First-principles data

Q: What does OFR2 give for PtNiGeSi (Pmn21)?
A: The density of states N(E) averaged over approximately EF ± 0.2 eV is 0.289 states/eV per atom.

Task: estimate the HSE06+D3(BJ) result for TaMoS3Te (P3m1) (+2% biaxial (0001) strain at constant perpendicular cell length).
Answer: density of states N(E) averaged over approximately EF ± 0.2 eV 0.163 states/eV per atom, electron spin polarization in an energy window around EF -55.64 %, highest spin magnetic moment among all atomic sites 0.376 μ_B, strain energy 11.35 meV/atom and mean in-plane normal stress in the tension-positive convention 4.527 GPa

Q: What does PBEsol+SOC give for the Ca-Ir-Pd compound CaIrPd (Imma)?
A: The density of states N(E) averaged over approximately EF ± 0.2 eV is 0.574 states/eV per atom.

Q: What does PBEsol give for the Nb-Ru-Co compound NbRu3Co2 (P-6m2)?
A: The density of states N(E) averaged over approximately EF ± 0.2 eV is 1.159 states/eV per atom, the electron spin polarization in an energy window around EF is 9.14 %, the Voigt–Reuss–Hill shear modulus is 81.74 GPa, the polycrystalline Young's modulus (Hill) is 222.6 GPa, the elastic stiffness c11 is 374.9 GPa and the elastic stiffness c12 is 246.3 GPa.

Task: estimate the vdW-DF-cx result for Nb4C2SeSTe2 (Cm) (biaxial ε∥ = +1%, (100) plane) (remark: doubtful).
Answer: density of states N(E) averaged over approximately EF ± 0.2 eV 0.186 states/eV per atom

Task: estimate the HSE06 result for the La-Rh compound La2Rh (R-3m) (-2.4% biaxial (0001) strain at constant perpendicular cell length).
Answer: density of states N(E) averaged over approximately EF ± 0.2 eV 0.869 states/eV per atom, Fermi-surface average of vF 3.900 10⁵ m/s, strain energy 10.82 meV/atom and mean in-plane normal stress in the tension-positive convention -2.271 GPa

Task: estimate the r2SCAN+SOC result for yttrium ruthenium copper carbide (YRu2Cu2C) (P4/mmm) (using the YRu2Zn2C cell parameters).
Answer: density of states N(E) averaged over approximately EF ± 0.2 eV 0.753 states/eV per atom

Task: estimate the r2SCAN result for hafnium tungsten vanadium carbide (HfW2VC4) (P4/mmm).
Answer: density of states N(E) averaged over approximately EF ± 0.2 eV 0.441 states/eV per atom